Simulation summary

formula  symmetry  system  functional  result
La$_2$WMoC$_3$  Cm  B-for-C substitution (BC) (next to 1 Mo and 1 W), 6.67% B  r²SCAN  length of lattice vector a 12.59 Å; unit-cell edge length b 3.455 Å; length of lattice vector c 6.022 Å; mean dopant-site bond length (CN = 2) 2.156 Å; volumetric strain based on volume per atom 0.794 %
LaIrPd  Imma  -  r²SCAN  length of lattice vector a 5.424 Å; unit-cell edge length b 5.484 Å; length of lattice vector c 7.798 Å; density 12.53 g/cm^3; mean distance to the closest neighbouring atom 2.884 Å; average distance d$_{avg}$ from Pd to the 6 nearest atoms 2.732 Å